Calculated properties

RbMg4As3 (space group P4/mmm) by TASK → hole effective mass mh* harmonically averaged over directions 0.808 mₑ
Al4NPAs2 (space group P-4m2) by PBEsol → hole effective mass mh* harmonically averaged over directions 0.290 mₑ, GH 47.28 GPa, Young's modulus (Voigt–Reuss–Hill average) 121.2 GPa, second-order elastic constant C11 171.9 GPa, second-order elastic constant C12 51.73 GPa
In4GaP5 (space group I-4) by mTASK → hole effective mass mh* harmonically averaged over directions 0.216 mₑ
Ca2CdTeO6 (space group R3) by HSE06 (remark: doubtful) → hole effective mass mh* harmonically averaged over directions 2.425 mₑ
Rb4ZnSb2 (space group R-3m) by PBEsol → hole effective mass mh* harmonically averaged over directions 1.679 mₑ, GH 5.18 GPa, Young's modulus (Voigt–Reuss–Hill average) 13.64 GPa, second-order elastic constant C11 21.38 GPa, second-order elastic constant C12 7.67 GPa
Ag2CdSiS2Se2 (space group Fmm2) by PBEsol → hole effective mass mh* harmonically averaged over directions 0.631 mₑ, GH 16.78 GPa, Young's modulus (Voigt–Reuss–Hill average) 46.23 GPa, ν_VRH 0.378, polycrystalline longitudinal elastic wave velocity vl 4.059 km s⁻¹
BeMgZn2S4 (space group P-42m) by r2SCAN → hole effective mass mh* harmonically averaged over directions 0.555 mₑ, highest Gamma-point phonon wavenumber of the calculated cell 482.4 1/cm, mixing energy relative to BeZn3S4 and BeMg3S4 in the P-43m structure 8.390 meV/atom
CdZn2S3 (space group I-4m2), (001) plane strained biaxially by +0.75% by SCAN → hole effective mass mh* harmonically averaged over directions 0.401 mₑ
LiMgHgAs (space group F-43m) by r2SCAN → hole effective mass mh* harmonically averaged over directions 0.080 mₑ
Mg2CdTeSe2 (space group Cc) by revTPSS (remark: doubtful) → hole effective mass mh* harmonically averaged over directions 0.429 mₑ
Bi2TeO6 (space group Ccce) by LDA → hole effective mass mh* harmonically averaged over directions 1.811 mₑ
Rb2PdF2IBr (space group Pm) by r2SCAN+D3(BJ) (remark: doubtful) → hole effective mass mh* harmonically averaged over directions 1.241 mₑ
AgCd2GaSe4 (space group I-42m) by BEEF-vdW → hole effective mass mh* harmonically averaged over directions 0.149 mₑ
Cd3SSeTe (space group Cm) by LDA → hole effective mass mh* harmonically averaged over directions 0.120 mₑ, GH 16.62 GPa, Young's modulus (Voigt–Reuss–Hill average) 45.27 GPa, ν_VRH 0.361, polycrystalline longitudinal elastic wave velocity vl 3.686 km s⁻¹
AlGeTe (space group R-3m) by LDA → hole effective mass mh* harmonically averaged over directions 0.185 mₑ
Li2AuI (space group Fm-3m) by SCAN+rVV10 → hole effective mass mh* harmonically averaged over directions 0.137 mₑ
Cs2SeN2 (space group R-3m) by BEEF-vdW → hole effective mass mh* harmonically averaged over directions 1.975 mₑ, GH 7.11 GPa, Young's modulus (Voigt–Reuss–Hill average) 17.88 GPa, second-order elastic constant C11 21.12 GPa, second-order elastic constant C12 8.18 GPa
Rb3La3S3Te2Se (space group Cm) by PBEsol → hole effective mass mh* harmonically averaged over directions 0.673 mₑ, GH 19.10 GPa, Young's modulus (Voigt–Reuss–Hill average) 48.20 GPa, ν_VRH 0.262, polycrystalline longitudinal elastic wave velocity vl 3.595 km s⁻¹
KAgGa2S4 (space group I-42m) by mBEEF (remark: doubtful) → hole effective mass mh* harmonically averaged over directions 1.921 mₑ
Co4P4SeS3 (space group R3) by optPBE-vdW → hole effective mass mh* harmonically averaged over directions 0.501 mₑ, mixing energy relative to CoPS and CoPSe in the P213 structure 11.40 meV/atom
GaAl2B2As5 (space group R3m) by r2SCAN+D3(BJ)-ATM+SOC → hole effective mass mh* harmonically averaged over directions 0.185 mₑ
RbCa2O6At (space group R-3) by EV93 (remark: doubtful) → hole effective mass mh* harmonically averaged over directions 4.753 mₑ
MgHg2Zn2Se5 (space group I-4m2) by mBEEF → hole effective mass mh* harmonically averaged over directions 0.241 mₑ
SrMg4S5 (space group C2/m) by PBEsol → hole effective mass mh* harmonically averaged over directions 0.497 mₑ